Computed values

According to r²SCAN, TiSnO4 (P21/c, no. 14) has a calculated electronic band gap of 2.2 eV. According to PBEsol+D3(BJ), the (010) facet of MgBe3O4 (Cm, no. 8) (d_slab = 7.1 Å) has a VBM depth below vacuum of 5.9 eV. At the GGA-PBE level, Ta3Nb3CN2 (P3, no. 143) (remark: doubtful: it includes the strain energy of another functional's geometry) shows an enthalpy of formation of -0.9 eV per atom. According to GGA-PBE, the (100) surface of FeB-type TiSi (Pnma) (13.1 Å film) has a surface energy per unit area of 2.3 J/m^2. According to GGA-PBE, the (001) surface of Ni3Al4 (C2/m) (13.7 Å film) has a surface energy per unit area of 1.4 J/m^2. According to GGA-PBEsol, β-platinous iodide (P21/c, no. 14) has a calculated direct band gap of 0.999 eV. According to GGA-PBE, Ga2Al2N2AsP (P2, no. 3) (remark: doubtful) has a near-Fermi-level density of states (DOS, window half-width ≈ 0.4 eV) of 0.089 states/eV per atom. At the r²SCAN level, zinc-blende ZnSe (F-43m) shows a calculated direct band gap of 2.138 eV. When it is measured, the band gap is 2.7 eV (bulk). At the PBE+D3(BJ) level, a two-dimensional structure of Ga2SeS (R3m, no. 160) (1-layer slab) (remark: doubtful) shows an electron affinity of 3.8 eV. At the GGA-PBEsol level, a neutral vacant Ti site (VTi) in titanium(III) nitride (I4/mmm, no. 139) (biaxial ε∥ = +0.75% on (001), 54 atoms/cell) shows a near-Fermi-level density of states (DOS, window half-width ≈ 0.4 eV) of 0.368 states/eV per atom. At the GGA-PBEsol level, a C atom occupying a P lattice site (CP) in Al2NP (R3m, no. 160) (site fraction 1/7) (remark: doubtful: it includes the strain energy of another functional's geometry) shows a substitution energy E_sub of 0.6 eV. According to WC, the (001) surface of V4GaS8 (F-43m) (9.6 Å film) has an electron work function of 5.3 eV. According to PBE0, an Al atom occupying a Si lattice site (AlSi) in willemite-II trisilicon tetranitride (site fraction 1/12) has a calculated gap between the highest occupied and lowest unoccupied levels of 0.000 eV, a total spin moment per cell of 1 Bohr magnetons and a max. atomic spin moment ms of 0.077 Bohr magnetons. According to r2SCAN+D3(BJ), a two-dimensional structure of SnSSe (P3m1, no. 156) (5L) has a directional harmonic mean hole mass ⟨1/mh*⟩⁻¹ of 0.471 mₑ. According to DFT-LDA, a neutral As-on-Ga antisite (site 2 of 8) in Ga8P3As3Sb2 (Pm) (32-atom cell, from the pure elements) (remark: doubtful: it includes the strain energy of another functional's geometry) has an energy of formation of 1.7 eV. At the PBE+D3(BJ) level, the (100) facet of GeSiO4 (P21, no. 4) (d_slab = 13.2 Å) shows a VBM depth below vacuum of 6.8 eV. At the GGA-PBEsol level, CdZnTe2 (R3m) (remark: doubtful: it includes the strain energy of another functional's geometry) shows an enthalpy of formation of -0.4 eV per atom. At the r²SCAN level, Tl4V2O7 (P-3m1) shows a calculated electronic band gap of 2.7 eV. According to GGA-PBE, Si7C (P3m1, no. 156) has a crystal density of 2.420 g/cm3, an average nearest-neighbor distance of 2.191 Å, an a of 3.678 Å, a cell length c of 12.21 Å, an average bond length from C to its 4 closest atoms of 2.126 Å and an average bond length from Si to its 4 closest atoms of 2.289 Å. At the PET-MAD-S 1.6 (machine-learned potential) level, KTl2Li3I3Br3 (Cm, no. 8) shows a B0 of 20 GPa. According to PBE+D3(BJ), a neutral H interstitial defect (H(i)) in VSeTe (P-6m2, no. 187) (relative to the pure elements, supercell of 24 atoms) has an energy of formation of -0.6 eV. According to MACE-MPA-0 (machine-learned potential), HgZrS3 (R-3c, no. 167) has an enthalpy of formation of -0.8 eV per atom. According to r²SCAN, SnGe3 (Cm, no. 8) has a near-Fermi-level density of states (DOS, window half-width ≈ 0.4 eV) of 0.063 states/eV per atom. At the DFT-LDA level, the (001) surface of CdO (Fm-3m) (11.8 Å film) (remark: doubtful: it includes the strain energy of another functional's geometry) shows a surface energy per unit area of 0.9 J/m^2. Experimentally, CdO (Fm-3m) has a mean surface energy of 0.5 J/m² (rough surface enthalpy from heat of dissolution of powder, heat of solution calorimetry).